{"formula": "Pu2UAcO8", "sg": "Pmmm, no. 47", "xc": "HSE06", "theoretical E_gap [eV]": 1.31}
{"formula": "Sn3Pt12Rh", "sg": "P4/mmm, no. 123", "xc": "r2SCAN", "theoretical E_gap [eV]": 0.00}
{"formula": "C10H10BrO5P", "sg": "P-1, no. 2", "xc": "HSE06", "theoretical E_gap [eV]": 3.34}
{"formula": "Rh4MgSe8", "sg": "F-43m, no. 216", "xc": "r2SCAN", "theoretical E_gap [eV]": 0.00}
{"formula": "AlRh6Mg5", "sg": "Immm, no. 71", "xc": "r2SCAN", "theoretical E_gap [eV]": 0.00}
{"formula": "RhFeSi", "sg": "P4/nmm, no. 129", "xc": "r2SCAN", "theoretical E_gap [eV]": 0.00}
{"formula": "In2TlK3Cl6", "sg": "C2/m, no. 12", "xc": "HSE06", "theoretical E_gap [eV]": 3.91}
{"formula": "Ga8Au2Co3", "sg": "Cmmm, no. 65", "xc": "r2SCAN", "theoretical E_gap [eV]": 0.00}
{"formula": "LiCmTi2O6", "sg": "Pmc21, no. 26", "xc": "r2SCAN", "theoretical E_gap [eV]": 2.61}
{"formula": "MgLaRbSe3", "sg": "Cmcm, no. 63", "xc": "HSE06", "theoretical E_gap [eV]": 3.36}
{"formula": "K2TlNpS4", "sg": "P2/m", "xc": "r2SCAN+rVV10", "theoretical E_gap [eV]": 0.43}
{"formula": "MgLa3", "sg": "P4/mmm, no. 123", "xc": "r2SCAN", "theoretical E_gap [eV]": 0.00}